compound & symmetry & case & theory & result \\
\hline
SrThTe2 & R-3m & - & r2SCAN+rVV10 & crystal density 7.15 g/cc; decomposition energy ΔE$_d$ (compound minus competing phases) 132 meV per atom; electronic DOS g(E$_F$) 0.62 per eV per atom \\
CrOF & P2$_1$/c & - & r2SCAN+U & crystal density 4.57 g/cc \\
Hf5Sn2S12 & P-3m1 & no spin & PBE & crystal density 4.73 g/cc; cohesion energy 5.27 eV per atom \\
PrCr$_2$Si$_2$C & P4/mmm & - & PBE & crystal density 5.99 g/cc; electronic DOS g(E$_F$) 0.71 per eV per atom \\
TiIrP & Pnma & - & PBE & crystal density 10.68 g/cc; decomposition energy ΔE$_d$ (compound minus competing phases) -94 meV per atom; cohesion energy 6.42 eV per atom; electronic DOS g(E$_F$) 0.24 per eV per atom \\
ScTiFe$_4$ & P-3m1 & - & PBE & crystal density 6.52 g/cc; decomposition energy ΔE$_d$ (compound minus competing phases) 16 meV per atom; cohesion energy 5.12 eV per atom; electronic DOS g(E$_F$) 0.86 per eV per atom \\
Mn$_3$GeO$_6$ & R3 & - & r2SCAN+U & crystal density 5.33 g/cc; decomposition energy ΔE$_d$ (compound minus competing phases) 25 meV per atom \\
Mn$_4$AsCl$_5$ & P-1 & - & r2SCAN+U+rVV10 & crystal density 3.36 g/cc \\
CsInBr$_4$ & Ama2 & - & r2SCAN+rVV10 & crystal density 4.21 g/cc; cohesion energy 2.94 eV per atom \\
La$_3$Co$_2$Si$_2$N$_3$ & I4/mmm & - & r2SCAN & crystal density 6.65 g/cc; decomposition energy ΔE$_d$ (compound minus competing phases) -65 meV per atom; cohesion energy 5.70 eV per atom; electronic DOS g(E$_F$) 0.35 per eV per atom \\
Ba$_2$LaI$_7$ & R-3m & - & r2SCAN & crystal density 2.88 g/cc; decomposition energy ΔE$_d$ (compound minus competing phases) 101 meV per atom; cohesion energy 3.54 eV per atom \\
LiCoCl$_2$ & R-3m & - & r2SCAN+rVV10 & crystal density 3.58 g/cc; decomposition energy ΔE$_d$ (compound minus competing phases) 250 meV per atom; cohesion energy 3.52 eV per atom \\
Sr$_2$BC$_2$N$_2$(CN) & P-1 & - & r2SCAN & crystal density 3.17 g/cc; cohesion energy 5.67 eV per atom \\
NaLaCoO$_3$ & P4/mmm & - & r2SCAN+U & crystal density 5.37 g/cc; electronic DOS g(E$_F$) 0.041 per eV per atom \\
K$_5$As$_4$ & C2/m & - & r2SCAN+rVV10 & crystal density 2.91 g/cc; decomposition energy ΔE$_d$ (compound minus competing phases) -13 meV per atom; cohesion energy 2.46 eV per atom; electronic DOS g(E$_F$) 0.20 per eV per atom \\
RbSrVO$_4$ & Cmcm & - & PBE & crystal density 3.86 g/cc; decomposition energy ΔE$_d$ (compound minus competing phases) -20 meV per atom; cohesion energy 5.50 eV per atom \\
RbPO$_2$F$_2$ & Pnma & - & r2SCAN & crystal density 3.08 g/cc; decomposition energy ΔE$_d$ (compound minus competing phases) -1 meV per atom; cohesion energy 4.64 eV per atom \\
NiMo2O6 & P21/c & - & r2SCAN+U & crystal density 5.90 g/cc \\
CsRu(PO4)2 & P-3 & - & r2SCAN & crystal density 3.78 g/cc; decomposition energy ΔE$_d$ (compound minus competing phases) -12 meV per atom; cohesion energy 5.04 eV per atom \\
Li$_4$Ti$_3$O$_8$ & C2 & - & r2SCAN+U & crystal density 3.51 g/cc; decomposition energy ΔE$_d$ (compound minus competing phases) 44 meV per atom \\
phenakite-type LiZnPO$_4$ & - & - & r2SCAN & crystal density 3.41 g/cc; decomposition energy ΔE$_d$ (compound minus competing phases) -23 meV per atom; cohesion energy 4.88 eV per atom \\
KMnCrCl$_6$ & R3 & - & PBE & crystal density 2.64 g/cc; decomposition energy ΔE$_d$ (compound minus competing phases) 91 meV per atom; cohesion energy 3.21 eV per atom \\
Bi$_2$TeO$_6$ & P2$_1$/c & - & PBE & crystal density 8.49 g/cc; cohesion energy 4.03 eV per atom \\
Ca2ScTaO6 & P21/c & - & PBE & crystal density 5.36 g/cc; decomposition energy ΔE$_d$ (compound minus competing phases) -22 meV per atom; cohesion energy 6.69 eV per atom \\